Calculated properties

- H interstitial near the interfaces of a ZrO2/SiO2/Si(001) gate stack, 0.7 Å into the amorphous SiO2 from interface 1, the upper (001) face of Si against SiO2, bonded to 2 Si at charge +1, bonded to 1 Zr at charge -1: TASK (remark: one site in one model; one charge is only metastable; its rebonding leaves an atom further out short of a bond; its depth differs with its charge; the same calculation in HSE06 missed its lab check) transition level above valence band of Si (0/-1) -1.33 eV